DFT results

With HSE06, we obtain for Pb2ZnS3 (Immm) a calculated band gap Eg of 0.7 eV.

With PBEsol+DMFT, we obtain for MnFe2Sn (Fm-3m) (remark: not the ground state) a calculated band gap Eg of 0.0 eV.

With HSE12s, we obtain for AlAgZr (Amm2) a calculated band gap Eg of 0.0 eV.

Calculations on ordered Ta0.75Nb0.25N (P-6m2) with r2SCAN-L yield a calculated band gap Eg of 0.0 eV.

With HSE06, we obtain for Cs2PoI6 (I4/m) (+1.5% (001) biaxial strain) a calculated band gap Eg of 2.0 eV.

With PBEsol, we obtain for TiMnAlGa (I4/mmm) a calculated band gap Eg of 0.0 eV.

With HSEsol, we obtain for Li2RbCs3P2 (Pm) (+1.5% [100] uniaxial strain) a calculated band gap Eg of 1.5 eV.

Calculations on ScFe2VN (P4/mmm) with r2SCAN+SOC yield a calculated band gap Eg of 0.0 eV.

Calculations on InLa2Ge (P4/mmm) with HSE06 yield a calculated band gap Eg of 0.0 eV.

With HSE06, we obtain for InAg2Au (I-4m2) a calculated band gap Eg of 0.0 eV.

Calculations on dizirconium carbide (P-3m1) (with the lattice vectors of Ta2C) with HSE06 yield a calculated band gap Eg of 0.0 eV.

With r²SCAN, we obtain for NbLa2LiO6 (P2_1/c) (-0.5% (001) biaxial strain) a calculated band gap Eg of 4.0 eV.

Calculations on PbPtHf (F-43m) (with the lattice vectors of HfNiPb) with HSE06 yield a calculated band gap Eg of 1.2 eV.

With PBEsol, we obtain for Ga2In2NSb3 (Cm) (under an applied pressure of 3 GPa) a calculated band gap Eg of 0.0 eV.

With LDA, we obtain for AlIrTa (P-62m) a calculated band gap Eg of 0.0 eV.

With B1WC, we obtain for InAl2P2Bi (Cm) (on the lattice of InAl2P2Sb) a calculated band gap Eg of 1.3 eV.

Calculations on ZnPbSe2 (Cm) with DSH yield a calculated band gap Eg of 1.9 eV.

Calculations on ordered In0.25Ga0.75P (R3m) with HSE06 yield a calculated band gap Eg of 1.9 eV.

Calculations on ZnCdSi2P4 (I-4) with LDA yield a calculated band gap Eg of 1.4 eV.

With HSE06, we obtain for zinc titanium nitride (P3m1) a calculated band gap Eg of 2.2 eV.

Calculations on Sn3Si4Ge7 (R3m) with HSE06 (remark: doubtful) yield a calculated band gap Eg of 0.2 eV.

Calculations on Ag2B2TeSe3 (C2) with optB88-vdW yield a calculated band gap Eg of 1.4 eV.

Calculations on Cd2Be4SOTe4 (C2) with mBJ yield a calculated band gap Eg of 1.6 eV.

With r²SCAN, we obtain for Ir7Fe (Fm-3m) (under an applied pressure of 5 GPa) (remark: not the ground state) a calculated band gap Eg of 0.0 eV.

Calculations on CuSr2O4 (I4/mmm) (under an applied pressure of 16 GPa) with PBEsol+DMFT yield a calculated band gap Eg of 0.0 eV.

Calculations on calcium tetrafluoroberyllate (I4_1/a) with r2SCAN+D3(BJ)-ATM yield a calculated band gap Eg of 9.1 eV.

Calculations on TaNO (I41md) (-4.5% biaxial strain in the (001) plane, other dimensions held) with PBEsol yield a calculated band gap Eg of 1.7 eV. As measured, unstrained TaNO (P21/c) has a band gap of 2.5 eV (approximate value).

With MVS, we obtain for ScInN2 (R-3m) (at 10 GPa) a calculated band gap Eg of 2.4 eV.

With HSE06, we obtain for HgKCsF6 (P3m1) a calculated band gap Eg of 0.0 eV.

Calculations on GaCuI4 (I-4) (under an applied pressure of 2 GPa) with ωB97X yield a calculated band gap Eg of 7.2 eV.

With HSE06, we obtain for Si3GeSn2 (Imm2) a calculated band gap Eg of 0.4 eV.

With HSE06, we obtain for K2NaRbAg2Bi2 (Pm) a calculated band gap Eg of 1.1 eV.